DFT results

Calculations on an O vacancy (charge +1; the missing O was bonded to 3 In and 1 Zn; nearest metals In at 2.1 Å, Zn at 2.2 Å, In at 2.6 Å, In at 3.1 Å and In at 3.3 Å) in a-InGaZnO4 (cooling rate 3 K/ps) with HSE06 on r²SCAN geometries (remark: not checked against measurements; a learned potential made the glass; it may ionize in a larger cell; this form is never the stable one in HSE06) yield a standard deviation of the whole ESR pattern from In, Ga and H hyperfine splittings of 316.5 mT, a standard deviation of the whole ESR pattern from In, Ga and H hyperfine splittings (without the nucleus that adds most) of 76.3 mT and a participation ratio of the spin (as a share of a cell of about 170 atoms) of 0.076.